Calculated properties

Compound  Symmetry  Method  Total magnetic moment per atom [μ_B/atom]
KNp4O12  Im-3m  r²SCAN  0.06